Calculated properties

Bi2Se3 (space group Pnma) by HSE06@PBE => calculated minimum direct energy gap 1.457 eV [measured: Bi2Se3 (tetradymite, R-3m): band gap 0.27 eV (298 K)]
wurtzite GaN (space group P63mc), (10-10) surface, 13.8 Å film by HSE06@PBE => calculated minimum direct energy gap 2.876 eV [measured: bulk GaN (P63mc): band gap 3.4 eV (bulk)]